crystal, symmetry, system, theory, remark, substitution energy [eV]
ordered In0.4Ga0.6As, Cm, "lead atom occupying an indium lattice site (Pb_In) (site 1 of 2), 1 in 6", PET-MAD-S 1.6 (machine-learned potential), -, 1.2
Al3Pt2, P-3m1, "germanium atom occupying an aluminum lattice site (Ge_Al) (11-fold site), 1 in 18", MACE-MPA-0 (machine-learned potential), -, 1.2
GeSi2, P3m1, "phosphorus atom occupying a silicon lattice site (P_Si) (site 1 of 8), 1 in 32", PBEsol, -, 0.3
ordered TaAs0.5P0.5, Imm2, "silicon atom occupying a phosphorus lattice site (Si_P), 1 in 9", PBE, -, 1.4
antifluorite lithium selenide, -, "chlorine atom occupying a selenium lattice site (Cl_Se), 1 in 16", r2SCAN, -, 1.6
GaCd2CuSe4, I-42m, "zinc atom occupying a gallium lattice site (Zn_Ga), 1 in 4", PBE, -, 0.5
W3GeSi5, Cm, "indium atom occupying a silicon lattice site (In_Si) (site 5 of 5), 1 in 15", PBEsol, -, 2.3
ordered Si0.875Ge0.125, P-43m, "tin atom occupying a germanium lattice site (Sn_Ge), 1 in 4", PBEsol, -, 0.5
rock-salt CdS, Fm-3m, "In substituting for Cd, 1 in 16", PBE, doubtful: it includes the strain energy of another functional's geometry, -0.2
cubic SrF2, Fm-3m, "Ca substituting for Sr, 1 in 8", PBEsol, -, 0.1
Sn3TiS4Se4, Cm, "fluorine atom occupying a sulfur lattice site (F_S) (site 2 of 3), 1 in 8", LDA, doubtful: it includes the strain energy of another functional's geometry, -2.9
Zn2CuNi, Pmmm, "palladium atom occupying a nickel lattice site (Pd_Ni), under -2.4% of biaxial strain in the (010) plane ({001} on the underlying tetragonal axes), 1 in 8", PBEsol, doubtful: it includes the strain energy of another functional's geometry, -0.4
magnesium chromite, I4_1/amd, "chlorine atom occupying an oxygen lattice site (Cl_O), 1 in 16", r2SCAN, -, 4.8
Ta2HfC3, C2/m, "nitrogen atom occupying a carbon lattice site (N_C) (site 1 of 2), 1 in 15", AM05, doubtful: it includes the strain energy of another functional's geometry, -1.5
β-Ga2O3, C2/m, "P substituting for O (site 1 of 3), 1 in 18", r²SCAN+D3(BJ), doubtful: it includes the strain energy of another functional's geometry, 7.1
Sc2Ge2Te5, P-3m1, "sulfur atom occupying a tellurium lattice site (S_Te) (next to 6 Ge), 1 in 20", MACE-MPA-0 (machine-learned potential), doubtful: it includes the strain energy of another functional's geometry, -0.1
titanium disulfide, P-3m1, "arsenic atom occupying a sulfur lattice site (As_S), 1 in 18", PET-OMat-S (machine-learned potential), doubtful: it includes the strain energy of another functional's geometry, 2.0
zinc-blende Si0.5Ge0.5, -, "bismuth atom occupying a silicon lattice site (Bi_Si), 1 in 16", PBEsol, -, 1.3
AlLaSi, I4_1md, "lead atom occupying a silicon lattice site (Pb_Si), 1 in 10", PBEsol, -, 1.1
NbHfN2, P-6m2, "carbon atom occupying a nitrogen lattice site (C_N), 1 in 18", SevenNet-0 (machine-learned potential), -, 1.4
GaB2AsSb2, P3m1, "silicon atom occupying a boron lattice site (Si_B) (next to 3 As and 1 Sb), 1 in 8", PBE, -, -0.4
GaScIn2O6, R3, "mercury atom occupying an indium lattice site (Hg_In) (site 2 of 2), 1 in 8", PBEsol, -, 4.5
PbCa3F8, P4/mmm, "gold atom occupying a lead lattice site (Au_Pb), 1 in 4", r2SCAN, -, 5.8
AuCu3-type Pt3Y, -, "nickel atom occupying a platinum lattice site (Ni_Pt), 1 in 24", SevenNet-0 (machine-learned potential), -, 0.9
Pt2Th, Fd-3m, "strontium atom occupying a thorium lattice site (Sr_Th), 1 in 8", r2SCAN, -, 0.2
Hf2SSe2Te, P3m1, "As substituting for Te, 1 in 4", r2SCAN, doubtful: it includes the strain energy of another functional's geometry, 1.0
α-molybdenum ditelluride, -, "arsenic atom occupying a tellurium lattice site (As_Te), 1 in 16", optB88-vdW, doubtful: it includes the strain energy of another functional's geometry, 0.6
Ga3Al2ScAs6, P31m, "titanium atom occupying an aluminum lattice site (Ti_Al), 1 in 6", PBEsol, doubtful, 0.8
Al2GaP3, C222, "germanium atom occupying an aluminum lattice site (Ge_Al) (site 1 of 3), 1 in 8", revPBE+D3(BJ), doubtful: it includes the strain energy of another functional's geometry, 1.8
ZnCdMg2O4, P4/mmm, "chlorine atom occupying an oxygen lattice site (Cl_O) (next to 2 Cd and 4 Mg), 1 in 16", MACE-MPA-0 (machine-learned potential), -, 3.6
Zn6S5Se, Cm, "phosphorus atom occupying a sulfur lattice site (P_S) (site 1 of 5), 1 in 10", MACE-MPA-0 (machine-learned potential), -, 1.5
Zn2HgMgS4, P3m1, "antimony atom occupying a sulfur lattice site (Sb_S) (next to 3 Hg and 1 Zn), 1 in 16", PBE, -, 1.8